Calculated properties

Cu in Fm$\bar{3}$m, tungsten as a solute on the (111) face, unreconstructed vicinal (557), A-type steps, 12.4 Å terraces, W substituting for a surface-layer Cu atom at the step foot, one per 7.6 Å of step length
functional: r2SCAN+rVV10 on rescaled PBEsol geometries
μ(W): 0.3 μB

Ta$_2$C in P$\bar{3}$m1, tungsten diffusion via vacancies, replacing tantalum, with a tantalum-site vacancy as its partner
functional: DFT (r2SCAN)
m_W at the TS: 0.0 μB
relaxation volume at the saddle point: -4.0 Å3
closest W-Ta contact in the saddle-point configuration: 2.71 Å
closest W-C contact in the saddle-point configuration: 2.89 Å

Ag in Fm$\bar{3}$m, W substituting for Ag at the unstable stacking fault for 1/6[11$\bar{2}$] slip on (111)
functional: DFT (r2SCAN)
magnetic moment of W at the site nearest the fault plane: 2.26 μB
local magnetic moment on W in the bulk-like region away from the fault: 2.10 μB

Ti5Si3 in P63/mcm, W on Si's site
functional: DFT (r2SCAN)
μ(W): 0.0 μB
V$_{rel}$: 5.7 Å3
nearest W–Ti separation: 2.60 Å
nearest W–Si separation: 2.78 Å

Mo in Im$\bar{3}$m, tungsten as a solute on the (110) face, W incorporated in the step-edge row by replacing one Mo, W–W spacing 8.1 Å along the step, steps running along [1$\bar{1}$1] between 11.5 Å terraces on non-reconstructed vicinal (5 4 $\bar{1}$)
functional: r2SCAN+rVV10 on rescaled PBEsol geometries
μ(W): 0.0 μB

AlTa$_2$C in P6$_3$/mmc, tungsten at an interstitial site
functional: DFT (r2SCAN)
μ(W): 0.0 μB
V$_{rel}$: 15.5 Å3
nearest W–Al separation: 2.39 Å
nearest W–Ta separation: 2.67 Å